Simulation summary

Crystal & Case & Theory & Remark & Core-level Cu 2p3/2 binding energy (from the Fermi level, calibrated to one measured line) [eV] & Core-level Cu 2p3/2 binding-energy shift (relative to the substrate's own line) [eV] & Initial-state part of the Cu 2p3/2 shift (relative to the substrate's own line) [eV] & Final-state (screening) part of the Cu 2p3/2 shift (relative to the substrate's own line) [eV] \\
\hline
clean Cu(111) & surface Cu atom (bonded to 9 Cu, and to O of the adsorbate; 0.1 Å above the adsorbate-free surface's top heavy atom; one of 7 alike) beside the adsorbed product of the step RuO4 → RuO3* + O*, coverage 1.14 × 10¹⁴ cm⁻² & r²SCAN ΔSCF on r²SCAN+rVV10 geometries & its lab check passed, but had no case like this; the product may have lower forms & 932.37 & -0.44 & -0.23 & -0.21 \\